[EAM (force field)] intermetallic PbCu2 (space group No. 139): bulk modulus B_0 = 84 GPa
[rigid-ion Morse (force field)] Ba4Ti3O10 (space group Cmce) (remark: doubtful): volume per atom = 14 Å³ per atom
[revPBE+D3(BJ)] AlNaSSe (space group No. 160), fixed AgAlSSe cell: softest optical mode frequency at q = 0 (negative if unstable) = 10.77 1/cm
[rigid-ion Morse (force field)] GeSi2O6 (space group No. 5), [001] axis strained uniaxially by -1%: softest optical mode frequency at q = 0 (negative if unstable) = 137.8 1/cm
[PBEsol] yttrium rhodium silicide (YRh2Si2) (space group No. 139), pressure: 6 GPa: volume per atom = 15 Å³ per atom
[rSCAN] TiSiC2 (space group No. 160), fixed ZrSiC2 cell: calculated E_g = 1.4 eV
[PBE+D3(BJ)] HfSSe (space group P3m1), P3m1 order with 38% unlike pairs: E_f = -1.5 eV/atom
[PBE+D3] Mg3ZnO4 (space group Pm-3m): volume per atom = 10 Å³ per atom
[PBE+D3(BJ)] Ca3Ga2O5Cl2 (space group I4/mmm), -2% uniaxial strain along [110]: average strain perpendicular to the loading direction = 0.656 %
[HSE06] MnSeO4 (space group No. 63), ferromagnetic (001) sheets with alternating magnetization: magnetic moment per atom = 0.0 μB/atom
[PBE0] copper scandium gallium oxide (Cu2ScGaO4) (space group No. 164): calculated minimum direct band gap = 3.896 eV
[MACE-MPA-0 (machine-learned potential)] SiGe (space group No. 164): volume per atom = 22 Å³ per atom
[PBEsol+D3(BJ)+U] C14 Mg2Sr: average DOS within approximately ±0.4 eV of the Fermi level = 0.737 states/eV per atom
[EAM (force field)] intermetallic Ta2WMo2 (space group No. 69), [001] axis strained uniaxially by +0.8%: strain-induced change in total energy = 0.911 meV per atom, uniaxial stress (tension positive) = 2.230 GPa
[r²SCAN] AuCrO2 (space group R-3m), on the lattice of AgCrO2: highest spin moment of any atom = 2.892 Bohr magnetons
[PBEsol] bismuth ruthenium oxide (BiRuO3) (space group No. 161), under biaxial strain of +1% in the (11-20) plane: volume per atom = 12 Å³ per atom
[PBEsol] Sc2InAl2N5 (space group C2/m), -1% biaxial strain in the (010) plane: m_h* (harmonic average over directions) = 0.579 m₀, strain-induced change in total energy = 3.394 meV per atom, mean in-plane stress (negative in compression) = -5.020 GPa
[PBE] In8Sb5As3 (space group No. 6): density ρ = 5.381 g/cm^3, mean nearest-neighbor separation = 2.751 Å, cell length a = 7.494 Å, cell length b = 9.126 Å, cell length c = 7.905 Å, lattice angle β of the conventional cell = 90.02 deg
[PET-OMAD-S (machine-learned potential)] WTa3N4 (space group P-3m1): E_f = -1.0 eV/atom
[MACE-MPA-0 (machine-learned potential)] barium bismuth niobium oxide (Ba2BiNbO6) (space group No. 123): bulk modulus B_0 = 106 GPa
[MACE-MPA-0 (machine-learned potential)] GaAl4As4Bi (space group No. 160): G_H = 27.39 GPa, isotropic Young's modulus in the Voigt–Reuss–Hill (VRH) scheme = 72.56 GPa, elastic stiffness constant C11 = 112.0 GPa, elastic stiffness constant C12 = 51.25 GPa, elastic stiffness constant C13 = 44.02 GPa, elastic stiffness constant C33 = 117.7 GPa
[r²SCAN] Al5In2PAs6 (space group No. 8), +3.6% [100]/[010] shear strain: mean nearest-neighbor separation = 2.457 Å, shortest In–X distance (X in the first shell) = 2.595 Å, longest In bond length in the first coordination shell = 2.633 Å
[PBEsol] KCrS2 (space group R-3m), -1.2% biaxial strain in the (0001) plane: magnetic moment per atom = 0.8 μB/atom
[HSE03] GeSe, isolated sheet: calculated minimum direct band gap = 1.166 eV